Simulation summary

a-InGaZnO₄ model prepared by cooling at 270 K/ps, O atom (neighbours Ga at 1.86 Å (which has 4 O), Zn at 2.01 Å (4 O), Zn at 2.06 Å (4 O), In at 2.43 Å (4 O); 5.17 Å from the defect) at an O vacancy holding one H (charge 0; as H on metal; the missing O was bonded to 2 In and 2 Zn; nearest metals Zn at 1.7 Å, Zn at 1.8 Å, Ga at 2.7 Å, In at 2.7 Å and Ga at 3.3 Å)
functional: LAK on r2SCAN geometries
remark: a learned potential made the glass; it may ionize in a larger cell; this form is never the stable one in HSE06
net s spin on the atom (in its PAW sphere): 0.010 electrons
net p spin on the atom (in its PAW sphere): 0.061 electrons